crystal & case & theory & remark & result \\
\hline
a-InGaZnO4 (cooling rate 270 K/ps) & In atom (bonded to 5 O; 3.66 Å from the defect) at an O vacancy (charge 0; the missing O was bonded to 1 In and 2 Ga; nearest metals Ga at 1.4 Å, Ga at 1.5 Å, In at 2.3 Å, In at 3.3 Å and In at 3.7 Å) & r2SCAN meta-GGA & such values missed their lab check, which had only other elements; a learned potential made the glass; includes a lasting rearrangement of the glass & C_Q(¹¹⁵In) 230 MHz; quadrupolar asymmetry parameter ηQ 0.53 \\
amorphous oxide with a metal composition of In:Ga:Zn = 3:1:2 & In atom (bonded to 6 O; 3.53 Å from the defect) at an O vacancy holding one H (charge -1; as H on metal; the missing O was bonded to 3 In and 1 Zn; nearest metals Zn at 1.7 Å, In at 2.1 Å, In at 2.4 Å, In at 2.5 Å and In at 3.5 Å) & LAK on r²SCAN geometries & such values missed their lab check, which had only other elements; a learned potential made the glass; it may ionize in a larger cell; metals trap two of the electrons, and in HSE06 such forms are almost never as stable as charge +1 & C_Q(¹¹⁵In) 92 MHz \\
In2O3 in the amorphous state & In atom (bonded to 6 O at 2.12 to 2.44 Å), defect-free, quenched sample 3 & LAK on r²SCAN geometries & such values missed their lab check, which had only other elements; a learned potential made the glass & C_Q(¹¹⁵In) 196 MHz \\
amorphous oxide with a metal composition of In:Ga:Zn = 1:2:1 & In atom (bonded to 5 O; 3.73 Å from the defect) at an O vacancy (charge 0; the missing O was bonded to 1 Ga and 3 Zn; nearest metals Zn at 1.5 Å, Zn at 1.6 Å, Zn at 1.6 Å, Ga at 2.7 Å and In at 3.5 Å) & HSE06 on r²SCAN geometries & such values missed their lab check, which had only other elements; a learned potential made the glass & C_Q(¹¹⁵In) -124 MHz \\
amorphous oxide with a metal composition of In:Ga:Zn = 10:1:1 & In atom (bonded to 5 O; 2.95 Å from the defect) at an O vacancy (charge 0; the missing O was bonded to 3 In; nearest metals In at 2.0 Å, In at 2.1 Å, In at 2.3 Å, In at 2.9 Å and Zn at 3.2 Å) & HSE06 on r²SCAN geometries & such values missed their lab check, which had only other elements; a learned potential made the glass; it may ionize in a larger cell & C_Q(¹¹⁵In) -175 MHz \\
amorphous oxide with a metal composition of In:Ga:Zn = 5:1:6 & In atom (with a share of the trapped electrons; neighbours O at 2.20, 2.21, 2.22, 2.30 and 2.45 Å; nearest metal Ga at 2.71 Å; 1.98 Å from the defect) at an O vacancy (charge 0; the missing O was bonded to 1 In, 1 Ga and 2 Zn; nearest metals Ga at 1.5 Å, In at 2.0 Å, Zn at 2.1 Å, Zn at 2.8 Å and Zn at 2.9 Å) & HSE06 on r²SCAN geometries & such values missed their lab check, which had only other elements; a learned potential made the glass & C_Q(¹¹⁵In) -279 MHz; quadrupolar asymmetry parameter ηQ 0.41 \\
amorphous oxide of In and Ga in the atomic ratio 1:5 & In atom (bonded to 5 O; 3.50 Å from the defect) at an O vacancy (charge 0; the missing O was bonded to 4 Ga; nearest metals Ga at 1.3 Å, Ga at 1.6 Å, Ga at 2.3 Å, Ga at 2.3 Å and Ga at 3.4 Å) & LAK on r²SCAN geometries & such values missed their lab check, which had only other elements; a learned potential made the glass & C_Q(¹¹⁵In) 314 MHz \\
amorphous oxide with a metal composition of In:Ga:Zn = 3:1:1 & In atom (bonded to 5 O; 2.83 Å from the defect) at interstitial H (charge -1; as a hydroxyl; nearest metals In at 2.5 Å, Zn at 2.7 Å, In at 2.7 Å, In at 2.8 Å and Zn at 3.1 Å) & HSE06 on r²SCAN geometries & such values missed their lab check, which had only other elements; a learned potential made the glass; it may ionize in a larger cell; metals trap two of the electrons, and in HSE06 such forms are almost never as stable as charge +1 & C_Q(¹¹⁵In) -273 MHz \\
amorphous oxide with a metal composition of In:Ga:Zn = 2:3:1 & In atom (bonded to 6 O at 2.12 to 2.22 Å), defect-free, quenched sample 2 & r²SCAN with semicore states & such values missed their lab check, which had only other elements; a learned potential made the glass & C_Q(¹¹⁵In) 132 MHz \\
amorphous In-Ga-Zn oxide (In:Ga:Zn = 2:1:2) & In atom (bonded to 5 O; 3.70 Å from the defect) at interstitial H (charge +1; as a hydroxyl; nearest metals Ga at 2.3 Å, Ga at 2.5 Å, Zn at 2.7 Å, Ga at 3.3 Å and In at 3.3 Å) & r2SCAN meta-GGA & such values missed their lab check, which had only other elements; a learned potential made the glass; includes a lasting rearrangement of the glass & C_Q(¹¹⁵In) -184 MHz; quadrupolar asymmetry parameter ηQ 0.69 \\
amorphous In-Ga-Zn oxide (In:Ga:Zn = 3:2:1) & In atom (bonded to 6 O at 2.09 to 2.26 Å), defect-free, quenched sample 1 & r²SCAN with semicore states & such values missed their lab check, which had only other elements; a learned potential made the glass & C_Q(¹¹⁵In) -163 MHz \\
amorphous oxide with a metal composition of In:Ga:Zn = 4:1:1 & In atom (bonded to 5 O; 3.90 Å from the defect) at an O vacancy holding one H (charge -1; as H on metal; the missing O was bonded to 2 In, 1 Ga and 1 Zn; nearest metals Zn at 1.8 Å, In at 1.8 Å, Zn at 2.5 Å, In at 2.7 Å and In at 3.5 Å) & r2SCAN meta-GGA & such values missed their lab check, which had only other elements; a learned potential made the glass; it may ionize in a larger cell; metals trap two of the electrons, and in HSE06 such forms are almost never as stable as charge +1 & C_Q(¹¹⁵In) -221 MHz; quadrupolar asymmetry parameter ηQ 0.44 \\
amorphous oxide of In and Zn in the atomic ratio 1:1 & In atom (bonded to 5 O; 3.59 Å from the defect) at an O vacancy (charge +2; the missing O was bonded to 4 In; nearest metals In at 1.8 Å, In at 2.3 Å, In at 2.7 Å, In at 2.7 Å and In at 3.4 Å) & r2SCAN meta-GGA & such values missed their lab check, which had only other elements; a learned potential made the glass; the structure isn't a minimum in HSE06; includes a lasting rearrangement of the glass & C_Q(¹¹⁵In) 188 MHz; quadrupolar asymmetry parameter ηQ 0.85 \\
amorphous oxide of In and Ga in the atomic ratio 2:1 & In atom (bonded to 6 O at 2.08 to 2.35 Å) (the higher in coupling of 2 such), defect-free, quenched sample 2 & LAK on r²SCAN geometries & such values missed their lab check, which had only other elements; a learned potential made the glass & C_Q(¹¹⁵In) 196 MHz \\
amorphous oxide of In and Ga in the atomic ratio 3:1 & In atom (bonded to 5 O at 2.08 to 2.24 Å), defect-free, quenched sample 1 & r2SCAN meta-GGA & such values missed their lab check, which had only other elements; a learned potential made the glass & C_Q(¹¹⁵In) -231 MHz; quadrupolar asymmetry parameter ηQ 0.55 \\
amorphous oxide with a metal composition of In:Ga:Zn = 1:3:2 & In atom (bonded to 5 O; 3.28 Å from the defect) at interstitial H (charge +1; as a hydroxyl; nearest metals Ga at 2.5 Å, Ga at 2.6 Å, In at 2.9 Å, In at 3.3 Å and Zn at 3.5 Å) & HSE06 on r²SCAN geometries & such values missed their lab check, which had only other elements; a learned potential made the glass; the sign means little, as η is near 1 & C_Q(¹¹⁵In) 225 MHz \\